{"compound": "monoclinic HfO2", "space_group": "P21/c", "system": "vacancy–Ca complex (Vac_O–Ca_Hf), O site type: 3 × Hf at mean 2.08 Å, spin polarization 1 μB at q = +1 and 0 μB at q = 0", "method": "DFT-HSE06", "remark": "one charge is never the lowest (negative U)", "generalized coordinate change ΔQ, charge states +1/0 [amu^½ Å]": 3.18, "max. atomic displacement, +1/0 [Å]": 0.25}
{"compound": "amorphous Ga-Zn-O with Ga:Zn = 5:1", "system": "Ga atom (bonded to 4 O; 3.30 Å from the defect) at an O vacancy (charge +2; the missing O was bonded to 3 Ga; nearest metals Ga at 1.8 Å, Ga at 2.4 Å, Ga at 2.6 Å, Ga at 2.9 Å and Ga at 3.3 Å)", "method": "DFT-r2SCAN", "remark": "such values missed their lab check; a learned potential made the glass; includes a lasting rearrangement of the glass", "⁷¹Ga NMR quadrupolar coupling parameter C_Q [MHz]": 18.7, "EFG asymmetry parameter η": 0.37}
{"compound": "bimolecular gas-phase exchange MoO2F2 + BCl3 → MoO2ClF + BCl2F", "method": "transition-state theory with Eckart tunneling on CCSD(T)//ωB97X-D3(BJ)", "remark": "not checked against measurements; its basis overbinds saddles with such heavy atoms, so the barrier is probably too low", "log10 k at 100 °C (high-pressure limit, k in cm³ molecule⁻¹ s⁻¹)": -15.7, "log10 k at 200 °C (high-pressure limit, k in cm³ molecule⁻¹ s⁻¹)": -15.4, "log10 k at 300 °C (high-pressure limit, k in cm³ molecule⁻¹ s⁻¹)": -15.2, "log10 k at 400 °C (high-pressure limit, k in cm³ molecule⁻¹ s⁻¹)": -15.0}
{"compound": "surface Co(CO)3(NO) splitting into Co(CO)2(NO) and CO, all adsorbed, on Al/Co-terminated CoAl(110) precovered with 4.4 CH3 per nm²", "system": "lateral cell area: 0.91 nm²", "method": "RPBE//rev-vdW-DF2", "remark": "the saddle has no imaginary mode on a rigid slab; the layer rearranges into a higher form than its reference, and a lower one may exist; further bonds break past the saddle; the top lies below the separated reactants or products", "saddle-point energy with respect to the gaseous reactant [eV]": -0.45, "ΔEa,app (covered − clean), with gas-phase reference states [eV]": 0.65}
{"compound": "m-ZrO2", "system": "Sr–C complex (Sr_Zr–C_O), charge 0, on the O site with 3 Zr at 2.05 to 2.16 Å, atom: Sr with 6 O at 2.29 to 2.56 Å and 1 C at 2.76 Å, part of the defect", "method": "HSE06 ΔSCF on r²SCAN geometries", "remark": "such values missed their lab check, which had only other elements", "ΔEB(Sr 3d) relative to Sr_Zr (q = -2) [eV]": 1.12}
{"compound": "pristine RuO2(110)", "system": "ordered monolayer of the phosphonic acid C6H7O3P (R-PO(OH)2 → RPO3H* + H*, R = phenyl, H* on a surface anion), 2-molecule cell, 3.4 molecules/nm²", "method": "optB88-vdW on rev-vdW-DF2 geometries", "remark": "not checked against measurements; r2SCAN+rVV10's magnetism here may be an artefact; without spin, though the layer may be magnetic", "energy change per molecule on reaction of the gas with the uncoated surface (negative if energy is released) [eV]": -3.59}
{"compound": "HfC", "space_group": "Fm-3m", "system": "Ag on Hf's site, rich limits set by the pure elements or spontaneous vacancies, ignoring other compounds", "method": "DFT-r2SCAN", "remark": "not checked against measurements", "solution energy of Ag under Hf-rich conditions, relative to bulk Ag [eV]": 6.95, "solution energy of Ag under C-rich conditions, relative to bulk Ag [eV]": 5.50}
{"compound": "initially bare cubic TaN(100), after adsorbing 7.8 F per nm²", "system": "reaction 1/2 F2(g) → F(surface), 0.77 nm² cell", "method": "RPBE//r²SCAN+rVV10", "remark": "not checked against measurements; r2SCAN+rVV10's magnetism here may be an artefact; the starting surface has a lower form", "mean energy of reaction for building up this coverage from zero [eV]": -4.16, "average ΔE of reaction over the coverage range from 5.2 per nm² to the present coverage [eV]": -3.96}
{"compound": "(10-10) surface of GaN, capped with one NH2 per top-layer Ga and one H per top-layer N, after uptake of 4.1 HF per nm²", "system": "reaction HF(g) → HF(surface, split or whole), A = 0.99 nm² per surface cell", "method": "HSE06//r²SCAN+rVV10", "remark": "not checked against measurements", "mean energy of reaction for building up this coverage from zero [eV]": -1.15, "average ΔE of reaction over the coverage range from 2.0 per nm² to the present coverage [eV]": -1.03}
{"compound": "B4C", "space_group": "Cm", "system": "interstitial Ag", "method": "DFT-r2SCAN", "remark": "the spin is unsure; a lower state may be missing; the guest may have taken a host atom's site", "number of unpaired electrons per defect of charge -2": 1, "number of unpaired electrons per defect of charge -3": 0.0, "Ag local moment for q = -2 (PAW sphere) [Bohr magnetons]": 0.16}
{"compound": "substitutional Ti on an Ga site with added H near the amorphous HfO2/amorphous InGaZnO4 interface", "system": "2.9 Å from interface 1 on the amorphous InGaZnO4 side", "method": "DFT-r2SCAN", "remark": "one site in one model; not checked against measurements", "passivation reaction energy at the midgap Fermi level of amorphous InGaZnO4, chemical potential set by H2 molecules (negative if exothermic) [eV]": -1.21}
{"compound": "amorphous In-Zn oxide (In:Zn = 1:1)", "system": "O atom (bonded to 2 In and 2 Zn; 3.41 Å from the defect) at an O vacancy with one H 2.2 Å away (charge -1; as H on metal; the missing O was bonded to 2 In and 1 Zn; the metals nearest to the vacant site are Zn at 1.7 Å, In at 1.7 Å, In at 1.9 Å, Zn at 3.1 Å and Zn at 3.5 Å)", "method": "DFT-r2SCAN", "remark": "not checked against measurements; a learned potential made the glass; it may ionize in a larger cell; metals trap two of the electrons, and in HSE06 such forms are almost never as stable as charge +1; without the cell's charged background, about 0.2 eV higher per unit of positive charge; with the core hole its sign may differ", "initial-state ΔBE(O 1s) vs. the O mean in the defect-free film [eV]": -0.33, "initial-state O 1s core-level binding energy shift relative to the same atom in the defect-free structure [eV]": -0.18}
{"compound": "β-Ga2O3", "space_group": "C2/m", "system": "Re on Ga's site, charge +4, on the Ga site with 4 O at 1.84 to 1.87 Å, atom: O with 1 Re at 1.75 Å, 1.7 Å from the defect", "method": "r²SCAN ΔSCF", "remark": "such values missed their lab check; less sure, as charge may have moved towards the hole", "O 1s core-level shift relative to the same site in the perfect crystal [eV]": 3.14, "ΔEB(O 1s) relative to the perfect-crystal O site average [eV]": 2.91, "screening contribution to the O 1s binding-energy shift with respect to the corresponding site in the pristine crystal [eV]": -0.91}
{"compound": "Si dangling bond with mixed Ge/O/Si backbonding near the interface of a HfO2/SiO2 stack on Si0.75Ge0.25(001) pseudomorphic to Si", "system": "0.6 Å into the Si0.75Ge0.25 from interface 1, the upper (001) face of Si0.75Ge0.25 against SiO2, total charge 0, reaction: Si• + H2O → Si-OH + H", "method": "RPBE + transition-state theory with a kT/h prefactor", "remark": "one path at one site in one model; the released atom ends up bonded, not free; an end point may not be fully relaxed; the path dips below its start; not checked against measurements", "log10 of the zero-point-energy-corrected forward reaction frequency in Hz (s⁻¹) at 125 °C": 11.0, "log10 of the zero-point-energy-corrected forward reaction frequency in Hz (s⁻¹) at 400 °C": 12.0}
{"compound": "antimonselite (Sb2Se3)", "system": "B incorporated on the Se sublattice, Wyckoff position 4c, coordinated by 5 Sb at an average distance of 3.00 Å", "method": "r²SCAN+rVV10 with HSE06 band edges", "remark": "such peaks were too low in GaN", "luminescence peak if a centre of charge -1 captures a hole radiatively [eV]": 0.36}
{"compound": "H/Si(110) (H-capped everywhere but the reacting site)", "system": "band of the wag of SiH2 bonded to C and Ge (mixed with the rock of CH3 bonded to Si; Si-C stretch of CH3 bonded to Si; one mode per cell) at the reacting site after the step SiH3CH3(g) → SiH2CH3* + H* (at two bonded surface atoms (bare Ge and bare Ge)), A_cell = 1.3 nm²", "method": "rev-vdW-DF2", "remark": "the product may have lower forms", "harmonic normal-mode frequency [cm-1]": 653}
{"compound": "cubic BAs", "space_group": "F-43m", "system": "Sc incorporated on the B sublattice, ground-state configuration in each charge state", "method": "DFT-r2SCAN", "remark": "not checked against measurements", "V_rel (q = +1, EF = VBM) [Å³]": 20.5, "relaxation volume of the defect with charge +1, electron chemical potential at the CBM [Å³]": 19.3, "rate of change of the formation energy with equibiaxial tensile strain in (001), charge +1, Fermi level at the top of the valence band [meV/%]": -276, "minimum ∂E_form/∂ε over orientations, uniaxial tension along [110] with lateral relaxation, charge state +1, Fermi level at Ev [meV/%]": -191, "strain coefficient of the formation energy (tension positive) for uniaxial loading along [110] with free lateral relaxation, most positive over orientations, charge +1, Fermi level at EV [meV/%]": -81}
{"compound": "cubic GaAs", "system": "H–vacancy complex (H_i–Vac_As), q = +2, C3v", "method": "RPBE at r²SCAN's lattice", "length of the H–Ga bond at the defect center in a supercell of 64 lattice sites with single-k-point sampling [Å]": 1.631}
{"compound": "amorphous In-Ga-Zn oxide (In:Ga:Zn = 1:1:4)", "system": "O vacancy with one H 2.5 Å away (charge 0; as H on metal; the missing O was bonded to 1 In, 1 Ga and 2 Zn; the metals nearest to the vacant site are Ga at 1.8 Å, Zn at 2.1 Å, In at 2.4 Å, Zn at 2.5 Å and Ga at 3.3 Å)", "method": "HSE06 on r²SCAN geometries", "remark": "not checked against measurements; a learned potential made the glass; this form is never the stable one in HSE06", "second-moment width √M2 of the full In, Ga and H ESR hyperfine envelope [mT]": 72.1, "square root of the second central moment of the full EPR spectrum due to In, Ga and H hyperfine interactions without the nucleus contributing most [mT]": 6.9, "spin participation ratio (as a fraction of a cell of about 160 atoms)": 0.038}
{"compound": "wurtzite ZnO", "space_group": "P63mc", "system": "vacancy–Ga complex (Vac_O–Ga_Zn), total magnetization (μB): 0 for q = +3, 1 for q = +2, metastable minimum for q = +2", "method": "DFT-HSE06", "remark": "one charge is never the lowest (negative U); the pair isn't bound at some charges; such barriers missed their lab check, and real ones can be far lower", "classical barrier for hole capture at charge state +2 (configuration-coordinate diagram) [eV]": 0.07}
{"compound": "V_Ga near the interface of pseudomorphic Al0.25Ga0.75N on GaN(0001)", "system": "3.5 Å into the Al0.25Ga0.75N from interface 2, the N face, (000-1), of GaN against Al0.25Ga0.75N, at a site bonded to 4 N, Fermi level at the VBM of GaN, against α-Ga", "method": "DFT-r2SCAN", "remark": "one site in one model; the defect moves or rebonds away from this site; includes a wider rearrangement of the stack; not checked against measurements", "formation energy for a defect charge of +4 [eV]": 8.09, "formation energy for a defect charge of +3 [eV]": 7.59, "formation energy for a defect charge of +2 [eV]": 7.94}
{"compound": "pristine hexagonal La2O3(0001)", "system": "C atom (bonded to H and 2 O, and to O of the surface) of intact adsorbed HCOOH, surface coverage 0.83 nm⁻²", "method": "PBEsol ΔSCF on r²SCAN+rVV10 geometries", "remark": "its lab check passed, but had no case like this; at best metastable, as a reacted form is lower; a bond of the surface opens; a little less sure, as it converged slowly", "binding energy Eb of the carbon 1s level with respect to the vacuum level of the surface without adsorbates (calibrated to one measured line) [eV]": 293.03}
{"compound": "amorphous mixed oxide of indium, gallium and zinc in the atomic proportions 3:2:1", "system": "Zn atom (bonded to 4 O at 1.91 to 2.12 Å), quenched structure 4, no defects", "method": "r²SCAN with semicore states", "remark": "such values missed their lab check; a learned potential made the glass", "⁶⁷Zn quadrupolar coupling constant C_Q [MHz]": 33.0}
{"compound": "4H-SiC(0001), with one OH on each top Si atom", "system": "band of the Si-O stretch of OH bonded to Si (mixed with the motion of the slab's own bonds; bend of OH bonded to Si; 7 modes per cell) at the reacting site after the step O-H* + MoO2Cl2 → O-MoO2Cl* + HCl, 1.0 nm² cell", "method": "DFT-PBEsol", "remark": "not checked against measurements; an idealized termination; the product may have lower forms", "IR intensity per cell with the field normal to the surface [km/mol]": 61}
{"compound": "cubic Y2O3", "space_group": "Ia-3", "system": "Sb on Y's site, on the Y site with 6 O neighbours at a mean 2.28 Å, net spin 0 μB at charge -2 and 1 μB at charge -3", "method": "DFT-HSE06", "remark": "it has rearranged away from the named sites; one charge is never the lowest (negative U); one vibration describes it poorly; the host also self-traps holes; such values missed their lab check", "photoluminescence linewidth at 0 K for recombination of a valence-band hole with the defect in charge state -3 [eV]": 0.43}
{"compound": "a regular Si-Si bond near the interface of SiO2 on Si0.75Ge0.25(001) strained to Si", "system": "1.5 Å into the Si0.75Ge0.25 from interface 1, total charge 0, reaction: Si-Si + H2 → Si-H + H-Si", "method": "RPBE", "remark": "one path at one site in one model; not checked against measurements", "forward activation energy [eV]": 1.01, "activation energy of the reverse reaction [eV]": 1.29, "reaction energy [eV]": -0.28}
{"compound": "(CH3)2NNH2 on Ru(0001) with 0.6 p-cymene nm⁻² preadsorbed", "system": "1.59 nm² cell, cymene: p-cymene", "method": "optB88-vdW//rev-vdW-DF2", "remark": "the same calculation in rev-vdW-DF2 missed its lab check on clean surfaces; the clean surface's cell may differ in width", "ΔΔE_ads vs. clean surface (positive = weaker binding) [eV]": 0.24}
{"compound": "Al3 Ni2", "space_group": "P-3m1", "system": "vacancy-mediated migration of Mo, substituting for Al, as a complex with a vacant Al site", "method": "RPBE on r²SCAN geometries", "remark": "not checked against measurements", "solute–vacancy binding energy (positive = attractive) [eV]": 0.05}
{"compound": "wurtzite AlN", "space_group": "P63mc", "system": "Li incorporated on the Al sublattice, charge 0, spin 1, about Cs symmetry, nucleus: Al with 4 N at 1.87 to 1.89 Å, 1.89 Å from the atom with the most spin, mean of 2 alike", "method": "DD-PBE0 on HSE06 geometries", "remark": "the sign means little, as η is near 1", "quadrupole coupling constant CQ(²⁷Al) [MHz]": -3.75}
{"compound": "Li at the Σ5 (210)[001] symmetric tilt grain boundary in bcc Mo", "system": "one solute atom per 0.89 nm²", "method": "RPBE", "remark": "the same calculation in r2SCAN missed its lab check", "E_seg,min (from a bulk Mo substitutional site, negative if bound) [eV]": -0.43}
{"compound": "bare (0001) surface of α-quartz SiO2, closed by siloxane bridges", "system": "one impact of a neutral 25 eV Ar atom, normally incident, aimed 1.66 Å from a top-layer O atom and 1.59 Å from one 0.2 Å deep, substrate temperature 0 K, depths relative to the highest substrate atom, negative above it", "method": "r²SCAN molecular dynamics", "remark": "one trajectory, not a mean", "depth of the incident particle at 35.6 fs [Å]": 0.32, "depth of the incident particle at 44.5 fs [Å]": 0.93, "depth of the incident particle at 91 fs [Å]": 3.18, "depth of the incident particle at 222.3 fs [Å]": 4.34, "depth of the incident particle at 348.3 fs [Å]": 4.18, "depth of the incident particle at 516.3 fs [Å]": 3.93}
{"compound": "Ni1 Si2", "space_group": "Fm-3m", "system": "C1 fluorite lattice, fully relaxed shear along [100] on the (001) plane", "method": "DFT-r2SCAN", "stored elastic energy under 1.4% shear deformation [meV per atom]": 0.8, "stored elastic energy under 3.5% shear deformation [meV per atom]": 4.8, "stored elastic energy under 7% shear deformation [meV per atom]": 16.9, "stored elastic energy under 10.5% shear deformation [meV per atom]": 35.1, "stored elastic energy under 14% shear deformation [meV per atom]": 58.9, "stored elastic energy under 17.5% shear deformation [meV per atom]": 88.0}